First-principles data

[rev-vdW-DF2] CHCO on Mo(321): minimum adsorbate–surface C–Mo distance = 2.16 Å, minimum adsorbate–surface O–Mo distance = 2.02 Å, carbon–hydrogen bond length in the adsorbate = 1.10 Å, adsorbate C–C bond length = 1.44 Å, carbon–oxygen bond length in the adsorbate = 1.36 Å